Vanadium incorporated on the Y sublattice in Al3YN4 (Cm) (alloy with an ordered atomic arrangement) was studied in DD-RSH-CAM (remark: less sure for a partly filled d or f shell; this method missed its lab check), where its (+2/+1) level relative to the valence band maximum equals 1.32 eV, its (+2/+1) level's depth below the conduction band minimum equals 2.94 eV, its (+1/0) level relative to the valence band maximum equals 2.41 eV and its (+1/0) level's depth below the conduction band minimum equals 1.84 eV.

Within CCSD(T) with measured sublimation enthalpies and rev-vdW-DF2's formation energy of the solid, the reaction Ni(acac)2(g) + 1/2 Si2Cl6(g) + 9/2 H2(g) → NiSi(s) + 2 CH2CHCHCCH2(g) + 3 HCl(g) + 4 H2O(g) (acac: acetylacetonate) is found to have a change in enthalpy on reaction, ΔH, at 298 K of 3.97 eV.

A Zn atom (bonded to 5 O; 2.44 Å from the defect) at interstitial H (charge -1; as a hydroxyl; nearest metals Zn at 2.4 Å, Ga at 2.4 Å, Zn at 2.4 Å, Zn at 2.7 Å and Ga at 3.1 Å) in amorphous In-Ga-Zn oxide (In:Ga:Zn = 2:1:3) was studied in LAK on r2SCAN geometries (remark: such values missed their lab check; a learned potential made the glass; it may ionize in a larger cell; metals trap two of the electrons, and in HSE06 such forms are almost never as stable as charge +1), where its ⁶⁷Zn quadrupolar coupling constant C_Q equals -10.0 MHz.

the aqueous cleavage of the Si-O bond of Si(OH)3-OAl(OH)3⁻ (a cluster model of a silicate of Al) by F⁻ (3 additional explicit H₂O, etchant at 1 mol L⁻¹, alternative pathway (associative) rather than the lowest found) was studied in PBE0-D3(BJ)/SMD//B3LYP-D4 (remark: this method missed its lab check; continuum solvation is poor at so high a charge; the metal has fewer neighbors than in many solids, so may react far more easily than its film; the metal may hold too few waters; forms with a further bridge, which can be much lower, were left out), where its Δ‡G at 25 °C (greatest increase from the reactants or any preceding local minimum) equals 97.7 kJ mol⁻¹.